Computed values

amorphous indium zinc oxide with an atomic In:Zn ratio of 1:3, O atom (of those within 4 Å) whose 1s level changes most at an O vacancy holding one H (charge +1) by LAK on r²SCAN geometries (remark: such values missed their lab check; a learned potential made the glass; some sites aren't minima in HSE06; some sites include a lasting rearrangement of the glass) → mean absolute nuclear quadrupole coupling constant C_Q of oxygen-17 across 21 sites 2.76 MHz, smallest magnitude of C_Q = e²qQ/h for ¹⁷O among 21 sites 1.15 MHz, unsigned ¹⁷O QCC (C_Q), max. over 21 sites 4.79 MHz, 1σ dispersion in the magnitude of C_Q (e²qQ/h) for ¹⁷O over 21 sites 0.93 MHz, mean absolute nuclear quadrupole coupling constant C_Q of oxygen-17 across the 4 sites bonded to 2 indium and 2 zinc neighbours 3.23 MHz, mean absolute nuclear quadrupole coupling constant C_Q of oxygen-17 across the 10 sites bonded to 1 indium and 3 zinc neighbours 2.68 MHz
amorphous gallium zinc oxide with an atomic Ga:Zn ratio of 1:1, O atom (of those within 4 Å) whose 1s level changes most at an O vacancy holding one H (charge +1) by LAK on r²SCAN geometries (remark: such values missed their lab check; a learned potential made the glass; some sites include a lasting rearrangement of the glass) → mean absolute value of C_Q(O-17) over the 4 sites bonded to 3 Ga 4.78 MHz, mean absolute nuclear quadrupole coupling constant C_Q of oxygen-17 across the 4 sites bonded to 1 gallium and 2 zinc neighbours 4.67 MHz
amorphous indium zinc oxide with an atomic In:Zn ratio of 1:2, hydroxyl's O at interstitial H (charge +1) by HSE06 on r²SCAN geometries (remark: such values missed their lab check; a learned potential made the glass; some sites aren't minima in HSE06; some sites include a lasting rearrangement of the glass) → mean absolute nuclear quadrupole coupling constant C_Q of oxygen-17 across 27 sites 5.07 MHz, smallest magnitude of C_Q = e²qQ/h for ¹⁷O among 27 sites 2.26 MHz, unsigned ¹⁷O QCC (C_Q), max. over 27 sites 7.22 MHz, 1σ dispersion in the magnitude of C_Q (e²qQ/h) for ¹⁷O over 27 sites 1.36 MHz, mean absolute value of C_Q(O-17) over the 3 sites bonded to 2 In 5.74 MHz, mean absolute nuclear quadrupole coupling constant C_Q of oxygen-17 across the 6 sites bonded to 2 indium and 1 zinc neighbours 5.06 MHz
amorphous indium gallium oxide with an atomic In:Ga ratio of 1:1, O atom (of those within 4 Å) whose 1s level changes most at an O vacancy (charge +2) by HSE06 on r²SCAN geometries (remark: such values missed their lab check; a learned potential made the glass; some sites aren't minima in HSE06; some sites include a lasting rearrangement of the glass) → mean absolute nuclear quadrupole coupling constant C_Q of oxygen-17 across 38 sites 4.14 MHz, smallest magnitude of C_Q = e²qQ/h for ¹⁷O among 38 sites 1.60 MHz, unsigned ¹⁷O QCC (C_Q), max. over 38 sites 7.18 MHz, 1σ dispersion in the magnitude of C_Q (e²qQ/h) for ¹⁷O over 38 sites 1.64 MHz, mean absolute nuclear quadrupole coupling constant C_Q of oxygen-17 across the 10 sites bonded to 2 indium and 1 gallium neighbours 5.56 MHz, mean absolute nuclear quadrupole coupling constant C_Q of oxygen-17 across the 3 sites bonded to 2 indium and 2 gallium neighbours 2.81 MHz
amorphous indium zinc oxide with an atomic In:Zn ratio of 5:1, O atom (of those within 4 Å) whose 1s level changes most at an O vacancy (charge 0) by r²SCAN (remark: such values missed their lab check; a learned potential made the glass; most sites may ionize in a larger cell; some sites aren't minima in HSE06; some sites include a lasting rearrangement of the glass) → mean absolute nuclear quadrupole coupling constant C_Q of oxygen-17 across the 8 sites bonded to 3 indium and 1 zinc neighbours 2.43 MHz, mean absolute value of C_Q(O-17) over the 4 sites bonded to 4 In 2.35 MHz
amorphous In-Ga oxide (In:Ga = 3:1), O atom (of those within 4 Å) whose 1s level changes most at an O vacancy holding one H (charge -1; with two electrons trapped on metals) by LAK on r²SCAN geometries (remark: such values missed their lab check; a learned potential made the glass; most sites may ionize in a larger cell; some sites aren't minima in HSE06; some sites include a lasting rearrangement of the glass; most sites are probably less stable than at charge +1) → mean absolute nuclear quadrupole coupling constant C_Q of oxygen-17 across 18 sites 3.50 MHz, smallest magnitude of C_Q = e²qQ/h for ¹⁷O among 18 sites 1.59 MHz, unsigned ¹⁷O QCC (C_Q), max. over 18 sites 5.73 MHz, 1σ dispersion in the magnitude of C_Q (e²qQ/h) for ¹⁷O over 18 sites 1.32 MHz, mean absolute nuclear quadrupole coupling constant C_Q of oxygen-17 across the 5 sites bonded to 2 indium and 1 gallium neighbours 4.44 MHz, mean absolute value of C_Q(O-17) over the 7 sites bonded to 3 In 3.81 MHz
amorphous Ga2O3, hydroxyl's O at an O vacancy holding two H (charge +2) by HSE06 on r²SCAN geometries (remark: such values missed their lab check; a learned potential made the glass) → mean absolute nuclear quadrupole coupling constant C_Q of oxygen-17 across 8 sites 6.20 MHz, smallest magnitude of C_Q = e²qQ/h for ¹⁷O among 8 sites 4.85 MHz, unsigned ¹⁷O QCC (C_Q), max. over 8 sites 8.02 MHz, 1σ dispersion in the magnitude of C_Q (e²qQ/h) for ¹⁷O over 8 sites 1.21 MHz
amorphous InGaZnO4 of low density (5.53 g/cm³), hydroxyl's O at interstitial H (charge +1) by HSE06 on r²SCAN geometries (remark: such values missed their lab check; a learned potential made the glass; some sites aren't minima in HSE06; some sites include a lasting rearrangement of the glass) → mean absolute nuclear quadrupole coupling constant C_Q of oxygen-17 across 37 sites 6.04 MHz, smallest magnitude of C_Q = e²qQ/h for ¹⁷O among 37 sites 3.24 MHz, unsigned ¹⁷O QCC (C_Q), max. over 37 sites 7.48 MHz, 1σ dispersion in the magnitude of C_Q (e²qQ/h) for ¹⁷O over 37 sites 0.95 MHz, mean absolute nuclear quadrupole coupling constant C_Q of oxygen-17 across the 7 sites bonded to 1 gallium and 2 zinc neighbours 6.04 MHz, mean absolute value of C_Q(O-17) over the 6 sites bonded to 2 In 6.51 MHz